compound, system, method, remark, result
"m-Hf0.5Zr0.5O2 (001) slab in vacuum (P21/c, 6 cation layers)", "Hf and Zr in alternate planes, 2×1 cell, bare, doped with 1 Ge for Hf per 53 Å² cell, dopants in the second cation layer at the face with the lower vacuum level before doping", r²SCAN+rVV10, not checked against measurements, "Ge dopant formation energy with rutile GeO2 as source and monoclinic HfO2 as sink 0.556 eV per Ge; change with doping in E_vac(high) − E_vac(low), with high and low denoting the faces as ranked before doping -0.12 eV"
unsupported 6-cation-layer (010) slab cleaved from ferroelectric o-ZrO2 (Pca21), "P ∥ c, bare 2×1 surface cell (54 Å²), 1 Ge_Zr in the middle of the film", PBEsol on r²SCAN+rVV10 geometries, not checked against measurements, Ge dopant formation energy with rutile GeO2 as source and monoclinic ZrO2 as sink 0.248 eV per Ge; abs. change in face-to-face E_vac offset (doped vs. undoped) 0.18 eV